Simulation summary

[ωB97M(2) with measured sublimation enthalpies] reaction Ru(cymene)(tmm)(g) + 28 N2O(g) → Ru(s) + 14 CO2(g) + 10 H2(g) + 28 N2(g), cymene: p-cymene, tmm: trimethylenemethane (remark: the same calculation in ωB97M-V missed its lab check): reaction enthalpy at 298 K = -82.03 eV
[ωB97M(2) with measured sublimation enthalpies] reaction RhCl(CO)2(g) + Al(CH3)3(g) → Rh(s) + Al(CH3)2Cl(g) + 2 CO(g) + CH3(g) (remark: the same calculation in ωB97M-V missed its lab check): reaction enthalpy at 298 K = 0.26 eV
[ωB97M(2) with measured sublimation enthalpies] reaction Mo(acac)3(g) + 27/10 SiH4(g) → Mo(s) + 27/10 SiH3OC(CH3)(CHC(CH3)(O))(g) + 3/10 CO2(g) + 6/5 CH4(g), acac: acetylacetonate (remark: the same calculation in ωB97M-V missed its lab check): reaction enthalpy at 298 K = -1.26 eV
[CCSD(T) with measured sublimation enthalpies and rev-vdW-DF2's formation energy of the solid] the reaction TaF5(g) + 39/4 SiH2Cl2(g) → TaSi2(s) + 5/4 SiF4(g) + 13/2 SiHCl3(g) + 13/2 H2(g): reaction enthalpy at 298 K = -3.94 eV
[CCSD(T) with measured sublimation enthalpies] reaction IrCp(CO)2(g) + 5 O2(g) → Ir(s) + 5 CO2(g) + 2 CO(g) + 5/2 H2(g): reaction enthalpy at 298 K = -20.92 eV
[ωB97M-V with measured sublimation enthalpies and rev-vdW-DF2's formation energy of the solid] the reaction 2 Ru(chd)(CO)3(g) + 3/2 Si2H6(g) → Ru2Si3(s) + 2 C6H6(g) + 6 CO(g) + 13/2 H2(g), chd: 1,3-cyclohexadiene (remark: this method missed its lab check): reaction enthalpy at 298 K = -1.68 eV
[ωB97M-V with measured sublimation enthalpies and rev-vdW-DF2's formation energy of the solid] reaction Ni(acac)2(g) + Si2H6(g) → NiSi2(s) + 2 CH3C(O)CHCCH2(g) + 2 H2(g) + 2 H2O(g), acac: acetylacetonate (remark: this method missed its lab check): reaction enthalpy at 298 K = 1.37 eV
[ωB97M(2) with measured sublimation enthalpies and rev-vdW-DF2's formation energy of the solid] reaction Ti(C6H6)2(g) + 3 Al(CH3)3(g) → Al3Ti(s) + 7/2 C6H6(g) + 9 H2(g) (remark: the same calculation in ωB97M-V missed its lab check): reaction enthalpy at 298 K = 1.89 eV
[ωB97M-V with measured sublimation enthalpies and rev-vdW-DF2's formation energy of the solid] reaction AlH3(N(CH3)3)(g) + 1/2 [RhCl3]2(g) → RhAl(s) + N(CH3)3(g) + 3 HCl(g) (remark: this method missed its lab check): reaction enthalpy at 298 K = -4.55 eV
[ωB97M-V with measured sublimation enthalpies] reaction Ni(Me-amd)2(g) + H2(g) → Ni(s) + 2 HMe-amd(g), HMe-amd: N,N'-dimethylacetamidine, Me-amd: N,N'-dimethylacetamidinate (remark: this method missed its lab check): reaction enthalpy at 298 K = -1.57 eV
[CCSD(T) with measured sublimation enthalpies and rev-vdW-DF2's formation energy of the solid] reaction Nb(N(CH3)2)5(g) + 2 SiH3N(CH3)2(g) → NbSi2(s) + 7 CH3NCH2(g) + 13/2 H2(g): reaction enthalpy at 298 K = 5.99 eV
[ωB97M(2) with measured sublimation enthalpies and rev-vdW-DF2's formation energy of the solid] W(CH3)6(g) + Si2H6(g) → WSi2(s) + 3 H2(g) + 6 CH3(g) (remark: the same calculation in ωB97M-V missed its lab check): reaction enthalpy at 298 K = 5.34 eV